Compound	System	Functional	Computed E_gap [eV]
AuSn4	(001) film, about 10 Å thick, with Ag for the outermost Sn	DFT (r2SCAN)	0.0